Crystal & Space group & System & Theory & Remark & Result \\
\hline
BeGeSb$_{2}$ & I-42d & - & LC-ωPBE+SOC & - & volume per atom 24.0 Å3/atom \\
Sr2TaNbO7 & Cm & -4.5% biaxial strain in the (001) plane, other dimensions held & DFT (PBEsol) & - & softest optical mode frequency at q = 0 (negative if unstable) -47.42 cm-1; average high-frequency dielectric constant 3.534; orientationally averaged refractive index in the long-wavelength limit 1.880 \\
C$_{2}$NVW$_{2}$ & Amm2 & - & LAK & - & calculated E$_{g}$ 0.00 eV \\
Al$_{3}$BN$_{2}$P$_{2}$ & P-4m2 & - & HISS & - & calculated minimum direct energy gap 1.588 eV \\
AsGa$_{4}$PSb$_{2}$ & I-4 & +1% uniaxial strain along [100] & DFT (r2SCAN) & - & softest optical mode frequency at q = 0 (negative if unstable) 71.87 cm-1 \\
Bi$_{4}$S$_{7}$Sn & P-3m1 & - & vdW-DF2 & - & volume per atom 28.9 Å3/atom \\
GeSi$_{4}$Sn & P3m1 & - & MS2 & - & calculated E$_{g}$ 0.51 eV \\
ordered TaSe$_{0.75}$S$_{1.25}$ & Cm & - & DFT (LDA) & doubtful: it includes the strain energy of another functional's geometry & E$_{f}$ -1.02 eV per atom \\